Calculated properties

* Zr2N in P42/mnm, (0 0 1) surface, outermost layer Zr2N, subsurface Zr2N: DFT-r2SCAN surface energy σ 2.37 J m⁻²
* MgBi2O6 in P42/mnm, (2 0 1) surface, outermost layer O, subsurface Bi, O, O and Mg: DFT-r2SCAN surface energy σ 1.03 J m⁻²
* AgSr in Pnma, (1 0 0) surface, outermost layer Sr, subsurface Ag: DFT-r2SCAN surface energy σ 0.64 J m⁻²
* In3AgRh2Y3 in P-62m, (10-10) surface, outermost layer half a layer of YAgIn, subsurface In: DFT-r2SCAN surface energy σ 1.22 J m⁻²
* ZrSr2Te4 in Pbam, (0 1 1) surface, outermost layer Te, subsurface Sr: r2SCAN+rVV10 surface energy σ 0.49 J m⁻²
* Fe3B4 in Immm, (1 1 2) surface, outermost layer B, subsurface FeB: DFT-r2SCAN surface energy σ 1.90 J m⁻²
* MnW2B2 in P4/mbm, (1 0 0) surface, outermost layer half a layer of Mn, subsurface B: DFT-r2SCAN surface energy σ 3.27 J m⁻²
* C6H6CuN5 in Pmmn, (0 1 0) surface, outermost layer 2 H (out of NH2), subsurface C, H, C, N (out of NH2), CuC2N3, NH2, C, C, H, H, C, C and NH2: r2SCAN+rVV10 surface energy σ 0.18 J m⁻²
* LaMg4Rh in Pmma, (101) surface, ending in half a plane of Mg over La: DFT-r2SCAN surface energy σ 0.89 J m⁻²
* YAgSb2 in P4/nmm, (102) surface, ending in AgSb over Y: DFT-r2SCAN surface energy σ 0.70 J m⁻²
* Zr5Sn3S in P63/mcm, (0001) surface, ending in half a plane of Zr2S over Zr3Sn3: DFT-r2SCAN surface energy σ 1.51 J m⁻²
* La3Y2ScTe6 in C2/m, (001) surface, ending in half a plane of Sc over Te: r2SCAN+rVV10 surface energy σ 0.92 J m⁻²